First-principles data

compound & space group & system & theory & remark & result \\
\hline
LaAlSc2O6 & P3m1 & - & PBE & - & volume 12.0 Å³ per atom \\
NaPbSi & #194 & - & LDA & doubtful: it includes the strain energy of another functional's geometry & formation energy 0.14 eV per atom \\
Ge₇Si₅ & #8 & - & HSE06@PBE & - & calculated smallest direct gap 0.698 eV \\
Ti₄S₃Se₄Te & #156 & - & GFN1-xTB (tight binding) & doubtful: it relaxed to a cell whose proportions differ from the given one's by over 8%; without LO-TO splitting & highest zone-center phonon frequency 352 cm⁻¹ \\
AuInO₂ & #99 & - & r²SCAN & doubtful: it includes the strain energy of another functional's geometry & formation energy -0.41 eV per atom \\
CdSnSSe & #25 & - & PBEsol & doubtful: it includes the strain energy of another functional's geometry & formation energy -0.42 eV per atom \\
In₂AlGaSe₆ & #1 & fixed In₂AlGaS₆ cell & PBEsol & - & hole mass (harmonic mean over directions) 0.276 m_e \\
In₂GaAs₂Sb & #8 & - & PBE & doubtful: it includes the strain energy of another functional's geometry & formation energy -0.20 eV per atom \\
VSnS4 & P3m1 & spins ferromagnetic & r²SCAN & - & net magnetic moment 0.17 μB per atom \\
SnWSe₄ & - & two-dimensional crystal & r2SCAN+rVV10 & - & density of states within about 0.2 eV of the Fermi level 0.291 states/eV per atom \\
Mn3Sb & Pm-3m & - & PBE & - & net magnetic moment 1.51 μB per atom \\
Zn₄S₃Te & #8 & - & TASK & - & mean electron effective mass 0.25 electron masses \\